AsCd2GeP3Sn (P1) / PBEsol+D3(BJ) (remark: doubtful: it includes the strain energy of another functional's geometry) / energy of mixing from Cd2Ge2P3As and Cd2Sn2P3As in the C2 structure 3.221 meV/atom